First-principles data

Calculations on CsRbTl2Hg2S4 in P2, No. 3 (+1% biaxial strain in the (001) plane) with PBEsol yield a volume of 33.6 A^3/atom.